Computed values

We ran r²SCAN on La<sub>2</sub>MgIr<sub>3</sub>P<sub>4</sub> (P-4m2) and found that its electronic density of states N(E<sub>F</sub>) with SO coupling is 0.33 per eV per atom and its cohesive energy with SOC is 5.32 eV per atom. We ran r²SCAN on MgPd4Sn3 (I4/mmm) and found that its electronic density of states N(E<sub>F</sub>) with SO coupling is 0.34 per eV per atom. We ran r²SCAN on Mg<sub>2</sub>Rh<sub>3</sub>Sn<sub>2</sub> (R3m) and found that its electronic density of states N(E<sub>F</sub>) with SO coupling is 0.54 per eV per atom. When Sr<sub>5</sub>Pb<sub>4</sub> (Pnma) is calculated with r²SCAN, the electronic density of states N(E<sub>F</sub>) with SO coupling is 0.85 per eV per atom.